Simulation summary

At the r2SCAN level, Ni₂Pd₃ [C2/c, #15] (no spin) shows a volume of 13 Å³ per atom.

According to HSE06, BaGe₃O₄ [P6̄2c, #190] (+1.6% biaxial strain in the (10-10) plane) has a calculated smallest direct gap of 3.171 eV.

At the HSE06 level, AgLuS₂ [I4₁md, #109] (at 3 GPa) shows a calculated band gap of 1.9 eV.

At the PET-OMAD-S+D3(BJ) (machine-learned potential) level, AlBrS [R3m, #160] shows an energy relative to the P21/m structure of -2.04 meV/atom.

At the r2SCAN level, NbNi₂ [Fd3̄m, #227] (-1.6% biaxial strain in the (001) plane) shows a density of states within about 0.2 eV of the Fermi level of 1.611 states/eV per atom, an energy relative to the unstrained cell of 6.579 meV/atom and a mean in-plane stress, positive in tension of -5.262 GPa.

According to r2SCAN, Cd₂CuGaSe₄ [Pmn2₁, #31] has a calculated band gap of 0.6 eV.

At the LDA level, CuPt₆Sb [P4/mmm, #123] (P4/mmm order with 67% unlike pairs) (remark: doubtful: it includes the strain energy of another functional's geometry) shows an energy relative to the Fm-3m order of -12.76 meV/atom.

According to r2SCAN+D3(BJ), C₃H₆N₈ [P1̄, #2] (at 1 GPa) (remark: doubtful) has a hole mass (harmonic mean over directions) of 2.984 m_e.

According to PBEsol, C₄Cr₃Nb [Pm3̄m, #221] (-2% biaxial strain in the (001) plane) has an energy relative to the unstrained cell of 13.73 meV/atom and a mean in-plane stress, positive in tension of -13.35 GPa.

At the LDA level, C₃₀H₁₂S₄ [P1̄, #2] (remark: doubtful: it includes the strain energy of another functional's geometry) shows a formation energy of 0.1 eV per atom.

According to PET-OMat-S (machine-learned potential), Mn2Ni2PdCu [I4/mmm] (I4/mmm order with 56% unlike pairs) has a formation energy of -0.1 eV per atom.

According to r2SCAN, NiO₂Sb [C222₁, #20] (spins alternating (001) planes) has a density of states within about 0.4 eV of the Fermi level of 0.153 states/eV per atom, a largest spin moment on one atom of 1.032 μB and an energy relative to the ferromagnetic start of 11.95 meV per Ni atom.

At the HSE06 level, O₈SnV₃ [P2, #3] (+2.25% biaxial strain in the (100) plane, other dimensions held) shows a largest spin moment on one atom of 1.064 μB.

According to r2SCAN, FeIr₂Zn [R3̄m, #166] (spins up-up-down-down) has a largest spin moment on one atom of 3.142 μB.

At the PET-OMat-S (machine-learned potential) level, Ga₃Rh₄Sc [Pmmm, #47] shows a shear modulus (Hill average) of 59.64 GPa, a Young's modulus (Hill average) of 159.8 GPa, a Poisson's ratio (Hill average) of 0.340, a longitudinal speed of sound in a polycrystal of 5.099 km/s, a transverse speed of sound in a polycrystal of 2.510 km/s and an elastic Debye temperature of 343.3 K.

According to PET-OMat-S (machine-learned potential), Ti8Fe6IrRh [I4/mmm] has a shear modulus (Hill average) of 70.41 GPa, a Young's modulus (Hill average) of 187.0 GPa, an elastic constant C11 of 270.6 GPa, an elastic constant C12 of 119.3 GPa, an elastic constant C13 of 146.4 GPa and an elastic constant C33 of 269.0 GPa.